Calculated properties

The reaction AlHMe2 → AlMe2* + H* (AlHMe2 = hydridodimethylaluminium) on clean (100) surface of TiN (surface cell area 1.16 nm²) was studied in r2SCAN+rVV10, where its partial charge of the reacting Al atom at the transition state from Bader analysis equals 2.04 e and its partial charge of the reacting H atom at the transition state from Bader analysis equals -0.50 e.

the reaction CH3CCH* → CH2CCH* + H* on Mo(110) was studied in RPBE//rev-vdW-DF2 (remark: not checked against measurements), where its ΔE_r (each adsorbed species calculated separately) equals 0.22 eV.

Within RPBE//rev-vdW-DF2, the splitting of surface-bound NiO into adsorbed nickel and oxygen atoms on Ni(111) (remark: this method puts whole depositions too far uphill) is found to have a ΔE_r (each adsorbed species calculated separately) of -0.22 eV.

Within ωB97M-V//PBE0-D3(BJ), the gas-phase reaction Sn(OtBu)4 + H2S → Sn(OtBu)3(SH) + tBuOH (remark: not checked against measurements; the barrier from the reactants' complex may be much higher) is found to have a H_TS − ΣH(separated reactants) at 298 K, one step of 30.5 kJ/mol, an apparent Gibbs free energy barrier of the single step at 298 K and 1 bar, relative to infinitely separated reactants of 78 kJ/mol, an apparent Gibbs free energy barrier of the single step at 500 K and 1 bar, relative to infinitely separated reactants of 110 kJ/mol and an apparent Gibbs free energy barrier of the single step at 700 K and 1 bar, relative to infinitely separated reactants of 141 kJ/mol.